r²SCAN run on Hf3Ir2Zn in Cmmm finished: n(Hf 5d) per atom summed over filled states = 3.1, DOS-weighted average of E − EF over occupied Hf 5d states = -3.26 eV, n(Ir 5d) per atom summed over filled states = 8.0, DOS-weighted average of E − EF over occupied Ir 5d states = -3.65 eV, n(Zn 3d) per atom summed over filled states = 9.9, DOS-weighted average of E − EF over occupied Zn 3d states = -7.92 eV
r²SCAN run on Nb5Ga2Al in I4/mcm finished: n(Nb 4d) per atom summed over filled states = 4.2, DOS-weighted average of E − EF over occupied Nb 4d states = -1.74 eV, n(Ga 4s) per atom summed over filled states = 1.0, DOS-weighted average of E − EF over occupied Ga 4s states = -6.85 eV, n(Ga 4p) per atom summed over filled states = 2.2, DOS-weighted average of E − EF over occupied Ga 4p states = -2.66 eV
r²SCAN run on PdAsS in P213 finished: n(S 3p) per atom summed over filled states = 4.5, DOS-weighted average of E − EF over occupied S 3p states = -4.26 eV
r²SCAN+rVV10 run on YSbTe in P4/nmm finished: n(Te 5p) per atom summed over filled states = 4.5, DOS-weighted average of E − EF over occupied Te 5p states = -2.36 eV
r²SCAN+rVV10 run on CaScSb in P4/nmm finished: n(Sc 3d) per atom summed over filled states = 2.0, DOS-weighted average of E − EF over occupied Sc 3d states = -1.12 eV, n(Sb 5s) per atom summed over filled states = 1.7, DOS-weighted average of E − EF over occupied Sb 5s states = -9.66 eV, n(Sb 5p) per atom summed over filled states = 4.5, DOS-weighted average of E − EF over occupied Sb 5p states = -2.85 eV
r²SCAN run on Mg2Pd6Au in P42/mnm finished: n(Pd 4d) per atom summed over filled states = 9.5, DOS-weighted average of E − EF over occupied Pd 4d states = -2.40 eV, n(Au 5d) per atom summed over filled states = 9.7, DOS-weighted average of E − EF over occupied Au 5d states = -4.51 eV
r²SCAN run on ZrTiBi in I4/mmm finished: n(Zr 4d) per atom summed over filled states = 3.3, DOS-weighted average of E − EF over occupied Zr 4d states = -2.04 eV, n(Ti 3d) per atom summed over filled states = 3.0, DOS-weighted average of E − EF over occupied Ti 3d states = -1.44 eV, n(Bi 6s) per atom summed over filled states = 1.6, DOS-weighted average of E − EF over occupied Bi 6s states = -12.14 eV
r²SCAN+rVV10 run on Ba2HI2Cl in P-4m2 finished: n(Cl 3p) per atom summed over filled states = 5.8, DOS-weighted average of E − E_VBM over occupied Cl 3p states = -3.32 eV
r²SCAN run on Ba2MgIn4Al3 in P-4m2 finished: n(Al 3p) per atom summed over filled states = 2.4, DOS-weighted average of E − EF over occupied Al 3p states = -2.83 eV
r²SCAN run on Mg4Ir7P6 in Im-3m finished: n(Ir 5d) per atom summed over filled states = 8.0, DOS-weighted average of E − EF over occupied Ir 5d states = -3.79 eV, n(P 3p) per atom summed over filled states = 3.8, DOS-weighted average of E − EF over occupied P 3p states = -5.58 eV
r²SCAN+rVV10 run on BaSr5Te6 in C2/m finished: n(Ba 5p) per atom summed over filled states = 6.0, DOS-weighted average of E − E_VBM over occupied Ba 5p states = -12.58 eV, n(Te 5s) per atom summed over filled states = 1.8, DOS-weighted average of E − E_VBM over occupied Te 5s states = -9.64 eV, n(Te 5p) per atom summed over filled states = 5.4, DOS-weighted average of E − E_VBM over occupied Te 5p states = -1.24 eV
r²SCAN run on HfRh5Ge in P4/mmm finished: n(Ge 4p) per atom summed over filled states = 2.8, DOS-weighted average of E − EF over occupied Ge 4p states = -3.89 eV
r²SCAN run on Y8CN3S4 in R-3m finished: n(S 3p) per atom summed over filled states = 4.7, DOS-weighted average of E − EF over occupied S 3p states = -4.96 eV
r²SCAN+U run on Y2FeAlO6 in P21/c finished: n(Y 4d) per atom summed over filled states = 1.2, DOS-weighted average of E − E_VBM over occupied Y 4d states = -2.94 eV, n(Fe 3d) per atom summed over filled states = 5.6, DOS-weighted average of E − E_VBM over occupied Fe 3d states = -5.50 eV, n(Al 3p) per atom summed over filled states = 0.6, DOS-weighted average of E − E_VBM over occupied Al 3p states = -3.88 eV
r²SCAN run on Hf6AuSn2 in P-62m finished: n(Sn 5p) per atom summed over filled states = 3.0, DOS-weighted average of E − EF over occupied Sn 5p states = -2.98 eV
r²SCAN run on Ti2Zn2GaAl in P-6m2 finished: n(Ga 4p) per atom summed over filled states = 3.1, DOS-weighted average of E − EF over occupied Ga 4p states = -3.29 eV, n(Al 3p) per atom summed over filled states = 3.0, DOS-weighted average of E − EF over occupied Al 3p states = -3.17 eV